{"formula": "amorphous indium zinc oxide with an atomic In:Zn ratio of 5:1", "case": "In atom (bonded to 5 O; to 6 O without the defect; 2.23 Å from the defect) at an O vacancy (charge +2; the missing O was bonded to 4 In; nearest metals In at 2.2 Å, In at 2.2 Å, In at 2.4 Å, In at 2.4 Å and In at 3.0 Å)", "xc": "r2SCAN", "remark": "such values missed their lab check, which had only other elements; a learned potential made the glass", "¹¹⁵In quadrupole coupling C_Q (eQV_zz/h) [MHz]": -262, "EFG asymmetry parameter η": 0.10}
{"formula": "amorphous indium zinc oxide with an atomic In:Zn ratio of 2:1", "case": "In atom (bonded to 5 O at 2.04 to 2.19 Å), quenched sample no. 3, free of defects", "xc": "LAK on r²SCAN geometries", "remark": "such values missed their lab check, which had only other elements; a learned potential made the glass", "¹¹⁵In quadrupole coupling C_Q (eQV_zz/h) [MHz]": 323}